1. slab of hexagonal wurtzite Zn0.67Mg0.33O(0001) in contact on both sides with the Ti-terminated surface of short-circuited TiB2(0001) electrodes, 8 cation planes thick, ordered alloy with zigzag chains of the rarer cation, AlB2-type TiB2 strained to fit the film, single domain: r2SCAN+rVV10 (remark: not checked against measurements; the electrode is strained by up to 7.3%; an interface reacted; carriers spilled into the film in r2SCAN+rVV10, so barriers and fields reflect a pinned band edge, not the interface) out-of-plane polarization at the film center normalized to the bulk value 105 %
2. polar o-phase (Pca21) Hf0.5Zr0.5O2 (111) layer between two grounded Rh (111) contacts, 6 cation planes thick, ordered alloy, fcc Rh strained to fit the film, abrupt single-domain model, polarization counted from cubic fluorite, with 1/2 O added and 1/2 H added for each outermost cation at its top interface, polarized away from the top interface: r2SCAN+rVV10 (remark: not checked against measurements) out-of-plane polarization at the film center normalized to the bulk value 96 %